DFT results

Sm4InS2 in Cmcm, (131) surface by r²SCAN+rVV10 => surface energy per unit area 1.13 J m-2